r2SCAN+rVV10 predicts that tetragonal Cs3ScCl6 in I4/m, No. 87 has a magnetic moment per atom of 0.0 μB per atom. r²SCAN gives BaNi2As4 in I4/mmm a D_calc of 6.24 g/cm3, an E_hull (compound itself excluded from the hull) of 61 meV atom⁻¹, a cohesive energy of 3.80 eV/atom and an electronic DOS g(EF) of 0.39 per eV per atom.